Simulation summary

[HSE12s] Mo2WS5Te (Cm), two-dimensional (2D) nanosheet, 3-layer (remark: doubtful): VBM depth below vacuum = 3.95 eV
[SCAN] Hf2PtSe4Te2 (Cm), sheet, 2 layers (remark: doubtful): VBM depth below vacuum = 4.91 eV
[BLYP] HgCdTe2 (I-42d), (110)-oriented surface, t_film = 13.8 Å: VBM depth below vacuum = 4.78 eV
[optB88-vdW] Mg2SiO4 (Fddd), (010)-oriented surface, t_film = 9.3 Å: VBM depth below vacuum = 7.63 eV
[DFT-HSE06] ZrHf4S8Te2, two-dimensional (2D) nanosheet: VBM depth below vacuum = 5.53 eV
[DFT-HSE06] AlCdSbSe (R3m), (11-20)-oriented surface, t_film = 10.8 Å: VBM depth below vacuum = 5.60 eV
[DFT-HSE06] NaAlH4 (I41/a), (101) surface, 13.5 Å film: VBM depth below vacuum = 6.42 eV
[DFT-r2SCAN] VCsCl6 (F-43m), (110)-oriented surface, t_film = 7.1 Å: VBM depth below vacuum = 7.43 eV
[DFT-HSE06] GaCdSbTe (R3m), (11-20)-oriented surface, t_film = 8.8 Å: VBM depth below vacuum = 5.33 eV
[DFT (LDA)] AlZnSbTe (R3m), (11-20)-oriented surface, t_film = 6.5 Å: VBM depth below vacuum = 5.25 eV
[DFT-r2SCAN] BaZrN2, (100) film, about 10 Å thick, with Sr for the outermost Ba: VBM depth below vacuum = 2.99 eV
[DFT-PBEsol] CdMg5S6, (010) slab, ~11 Å thick ({110} of the parent cubic lattice), outermost S replaced by Se: VBM depth below vacuum = 4.69 eV